DFT results

Task: estimate the PET-MAD-S 1.6 (machine-learned potential) result for CuK2I (space group Cmcm).
Answer: bulk modulus K 10 GPa

Task: estimate the r2SCAN meta-GGA result for InCoPtSc (space group F-43m).
Answer: lowest Γ-point phonon frequency excluding acoustic modes (imaginary reported as negative) 126.9 cm⁻¹

Q: What does LDA (VWN) give for MgPt2In (space group Fm-3m)?
A: The density of states N(E) averaged over approximately EF ± 0.2 eV is 0.405 states/eV per atom and the average Fermi velocity is 8.889 10⁵ m/s.

Task: estimate the GGA-PBEsol result for Hf3Ge3N8 (space group R-3m) ((11-20) biaxial strain, ε = -1.5%) (remark: without LO-TO splitting).
Answer: ω_max(Γ) 859 cm⁻¹

Task: estimate the GGA-PBEsol result for strontium hafnate (space group Cmcm) (remark: without LO-TO splitting).
Answer: ω_max(Γ) 731 cm⁻¹

Task: estimate the BEEF-vdW result for CuPt6Sc (space group P4/mmm).
Answer: volume per atom 15.7 A^3/atom

Task: estimate the r2SCAN meta-GGA result for Ga3Al2N4P (space group Imm2).
Answer: calculated density 4.642 g/cm^3, average nearest-neighbour interatomic distance 1.956 Å, lattice constant a 3.280 Å, b 16.65 Å, cell length c 4.588 Å and average distance between Al and its 2 nearest neighbours 1.899 Å

Task: estimate the vdW-DF result for BaPdO3 (space group C2/m).
Answer: harmonic average of the effective mass of holes over crystal directions 2.525 mₑ

Task: estimate the GGA-PBEsol result for rock-salt ScN (space group Fm-3m) (-1.5% biaxial strain in the (110) plane).
Answer: density of states N(E) averaged over approximately EF ± 0.2 eV 0.033 states/eV per atom, strain energy per atom 7.929 meV/atom and mean in-plane normal stress in the tension-positive convention -7.756 GPa

Q: What does r2SCAN meta-GGA give for MgSe2 (space group R-3m) ((0001) biaxial strain, ε = +1.2%) (remark: without LO-TO splitting)?
A: The ω_max(Γ) is 284 cm⁻¹.

Task: estimate the r2SCAN meta-GGA result for ZnAg2SiO4 (space group Pc) (remark: without LO-TO splitting).
Answer: ω_max(Γ) 930 cm⁻¹

Q: What does GGA-PBEsol give for LaSr2NaSe4 (space group P2/m) ((001) biaxial strain, ε = -1.5%)?
A: The calculated direct gap Eg,dir is 1.323 eV.

Task: estimate the r2SCAN meta-GGA result for Zn2Cd4Se5Te (space group P3m1) (at p = 0.5 GPa) (remark: without LO-TO splitting).
Answer: ω_max(Γ) 225 cm⁻¹

Q: What does MACE-MPA-0 (machine-learned potential) give for bismuth antimonate (space group I4_1/a)?
A: The heat of formation is -1.46 eV atom⁻¹.

Task: estimate the DD-RSH-CAM result for ScRbSe2 (space group P-3m1).
Answer: calculated direct gap Eg,dir 3.121 eV

Task: estimate the r2SCAN meta-GGA result for wurtzite indium arsenide.
Answer: lattice constant a 4.310 Å, cell length c 7.083 Å, calculated density 5.530 g/cm^3, average nearest-neighbour interatomic distance 2.643 Å and average distance between In and its 4 nearest neighbours 2.645 Å
In experiments on it, a = 4.274 Å (wurtzite). In experiments on InAs (zincblende, F-43m), the density is 5.667 g/cm³.

Q: What does r²SCAN+rVV10 give for zinc blende manganese mononitride (space group F-43m)?
A: The volume per atom is 9.4 A^3/atom.

Q: What does PET-OMat-S (machine-learned potential) give for Rb4CsCl5 (space group Immm)?
A: The volume per atom is 39.0 A^3/atom.

Task: estimate the OFR2 result for Sc3SbTe2 (space group Immm) (remark: doubtful: it includes the strain energy of another functional's geometry).
Answer: heat of formation -1.18 eV atom⁻¹

Q: What does rVV10 give for SnHf2Se6 (space group P-3m1) ((0001) biaxial strain, ε = +1%)?
A: The lowest Γ-point phonon frequency excluding acoustic modes (imaginary reported as negative) is 17.48 cm⁻¹.

Task: estimate the PBEsol+SOC result for TaZrMo4 (space group F-43m).
Answer: density of states N(E) averaged over approximately EF ± 0.2 eV 0.697 states/eV per atom

Task: estimate the GGA-PBEsol result for Bi2Sr2O2Te3 (space group C2/m) (remark: doubtful).
Answer: harmonic average of the effective mass of holes over crystal directions 0.383 mₑ

Q: What does r²SCAN+D3(BJ)-ATM give for LuSr2SbO6 (space group C2/m) (remark: doubtful: it includes the strain energy of another functional's geometry)?
A: The heat of formation is -3.00 eV atom⁻¹.

Q: What does r2SCAN meta-GGA give for In2AuPd5 (space group I4/mmm) (remark: doubtful: the average over energy may be far from the value at the Fermi level itself, and can even change the other way)?
A: The density of states N(E) averaged over approximately EF ± 0.2 eV is 0.433 states/eV per atom.